reaction Ru(C2H5)Cp(CO)2* + O* → Ru(cyclo[CCHCHCHCH])(C2H5)(CO)2* + OH* on Ru(10-15) precovered with 5.9 O per nm², A = 1.69 nm² | rev-vdW-DF2 (remark: the barrier may be far too high, as the path may not begin at the reactant's lowest pose; the layer rearranges into a higher form than its reference, and a lower one may exist; the search may have missed a lower arrangement of the layer) | C-H distance in the transition state (breaking bond): 1.51 Å | H-O distance in the transition state (forming bond): 1.14 Å | magnitude of the transition state's imaginary frequency (rigid slab): 837 cm-1 | net Bader charge on the adsorbate in the transition state: -1.15 e | zero-point correction to the forward barrier: -0.16 eV
the reaction Ti(N(CH3)2)2Cl2* → Ti(CH3NCH2)(N(CH3)2)Cl2* + H* on Si-terminated C54-TiSi2(111) precovered with 3.7 N(CH3)2 per nm², 1.36 nm² cell | rev-vdW-DF2 | C-H distance in the transition state (breaking bond): 1.95 Å | magnitude of the transition state's imaginary frequency (rigid slab): 132 cm-1 | net Bader charge on the adsorbate in the transition state: -0.56 e | zero-point correction to the forward barrier: -0.16 eV
reaction Rh(CH2CHCHCH2)(Cp)* + O* → Rh(cyclo[CCHCHCHCH])(CH2CHCHCH2)* + OH* on Rh(100) | rev-vdW-DF2 (remark: a lower path, on which other bonds change too, may exist) | C-H distance in the transition state (breaking bond): 1.44 Å | H-O distance in the transition state (forming bond): 1.24 Å | magnitude of the transition state's imaginary frequency (rigid slab): 1517 cm-1 | net Bader charge on the adsorbate in the transition state: -0.95 e | zero-point correction to the forward barrier: -0.09 eV
cleavage of CH3CHCH2* into CH2CHCH2* and H* on the Al/Cu-terminated (101) surface of θ-phase CuAl2 | rev-vdW-DF2 | C-H distance in the transition state (breaking bond): 1.76 Å | magnitude of the transition state's imaginary frequency (rigid slab): 340 cm-1 | net Bader charge on the adsorbate in the transition state: -0.60 e | zero-point correction to the forward barrier: -0.15 eV
reaction ScCp2Cl* → Sc(cyclo[CCHCHCHCH])CpCl* + H* on Al/Sc-terminated Al3Sc(111) precovered with 5.4 C2H5 per nm², A = 2.03 nm² | rev-vdW-DF2 (remark: the barrier may be too high, as the path starts above the reactants' lowest state) | C-H distance in the transition state (breaking bond): 1.50 Å | magnitude of the transition state's imaginary frequency (rigid slab): 889 cm-1 | net Bader charge on the adsorbate in the transition state: -1.06 e | zero-point correction to the forward barrier: -0.20 eV
the reaction Ir(C2H4)2(acac)* → Ir(CH3C(O)CC(CH3)O)(C2H4)2* + H* on Ir(111) precovered with 7.4 O per nm², 1.61 nm² cell, acac: acetylacetonate | rev-vdW-DF2 | C-H distance in the transition state (breaking bond): 1.89 Å | magnitude of the transition state's imaginary frequency (rigid slab): 511 cm-1 | net Bader charge on the adsorbate in the transition state: 0.21 e | zero-point correction to the forward barrier: -0.20 eV
reaction MoO2(acac)2* → MoO2(CH3C(O)CHC(CH2)O)(acac)* + H* on Mo(321) precovered with 9.0 NH per nm², 1.67 nm² cell, acac: acetylacetonate | rev-vdW-DF2 (remark: the layer rearranges into a higher form than its reference, and a lower one may exist; the search may have missed a lower arrangement of the layer) | C-H distance in the transition state (breaking bond): 1.37 Å | magnitude of the transition state's imaginary frequency (rigid slab): 813 cm-1 | net Bader charge on the adsorbate in the transition state: -2.33 e | zero-point correction to the forward barrier: -0.14 eV
the reaction CH3CH(CH3)NCCH3* → CH3CH(CH2)NCCH3* + H* on Co/Si-terminated CoSi2(110) | rev-vdW-DF2 | C-H distance in the transition state (breaking bond): 1.59 Å | magnitude of the transition state's imaginary frequency (rigid slab): 894 cm-1 | net Bader charge on the adsorbate in the transition state: -1.14 e | zero-point correction to the forward barrier: -0.15 eV
surface reaction CH2C(O)CHC(O)O* + O* ⟶ CHC(O)CHC(O)O* + OH* on the Pt(111) slab | rev-vdW-DF2 | C-H distance in the transition state (breaking bond): 1.46 Å | H-O distance in the transition state (forming bond): 1.16 Å | magnitude of the transition state's imaginary frequency (rigid slab): 1162 cm-1 | net Bader charge on the adsorbate in the transition state: -1.18 e | zero-point correction to the forward barrier: -0.18 eV
loss of one H atom from adsorbed CH3CHCH2 to the N/Ti-terminated TiN(100) surface, leaving CH2CHCH2* and H* | rev-vdW-DF2 | C-H distance in the transition state (breaking bond): 1.49 Å | magnitude of the transition state's imaginary frequency (rigid slab): 1186 cm-1 | net Bader charge on the adsorbate in the transition state: -0.16 e | zero-point correction to the forward barrier: -0.13 eV
loss of one H atom from adsorbed CH2C(CH)CH2 to the Al/Ru-terminated RuAl(110) surface, leaving CH2C(CH)CH* and H* | rev-vdW-DF2 | C-H distance in the transition state (breaking bond): 1.61 Å | magnitude of the transition state's imaginary frequency (rigid slab): 846 cm-1 | net Bader charge on the adsorbate in the transition state: -1.26 e | zero-point correction to the forward barrier: -0.15 eV
Zr(CH3)2* → Zr(CH2)(CH3)* + H* step on Al-terminated D0₂₃-ZrAl3(110) | rev-vdW-DF2 (remark: the barrier may be too low, as DFT didn't follow the whole path) | C-H distance in the transition state (breaking bond): 1.56 Å | magnitude of the transition state's imaginary frequency (rigid slab): 1035 cm-1 | net Bader charge on the adsorbate in the transition state: -0.88 e | zero-point correction to the forward barrier: -0.14 eV
reaction (Cp)* → cyclo[CCHCHCHCH]* + H* on Si-terminated NiSi2(111) precovered with 15.6 Si per nm², A = 1.15 nm² | rev-vdW-DF2 (remark: the barrier may be too high, as the path starts above the reactants' lowest state; the surface itself rearranges) | C-H distance in the transition state (breaking bond): 1.67 Å | magnitude of the transition state's imaginary frequency (rigid slab): 959 cm-1 | net Bader charge on the adsorbate in the transition state: -1.18 e | zero-point correction to the forward barrier: -0.20 eV
CH3C(O)CHCCH2* dissociation into CH3C(O)CHCCH* + H* on ScSi(010) (Sc/Si termination, c < a < b setting) | rev-vdW-DF2 | C-H distance in the transition state (breaking bond): 1.95 Å | magnitude of the transition state's imaginary frequency (rigid slab): 603 cm-1 | net Bader charge on the adsorbate in the transition state: -2.46 e | zero-point correction to the forward barrier: -0.18 eV
reaction Ni(iPr-dad)2* → Ni(CH3CH(CH3)NCHCHNC(CH3)CH3)(iPr-dad)* + H* on Ni/Si-terminated NiSi(111) precovered with 7.8 Ni per nm², 1.54 nm² cell, iPr-dad: 1,4-diisopropyl-1,4-diazabutadiene | rev-vdW-DF2 (remark: the barrier may be too high, as the path starts above the reactants' lowest state) | C-H distance in the transition state (breaking bond): 1.54 Å | magnitude of the transition state's imaginary frequency (rigid slab): 682 cm-1 | net Bader charge on the adsorbate in the transition state: -0.76 e | zero-point correction to the forward barrier: -0.17 eV
reaction cyclo[CH(CH3)CH2CH2CH2CH2]* → cyclo[C(CH3)CH2CH2CH2CH2]* + H* on Si-terminated ZrSi2(021) (axes c < a < b) | rev-vdW-DF2 | C-H distance in the transition state (breaking bond): 2.15 Å | magnitude of the transition state's imaginary frequency (rigid slab): 187 cm-1 | net Bader charge on the adsorbate in the transition state: -0.45 e | zero-point correction to the forward barrier: -0.22 eV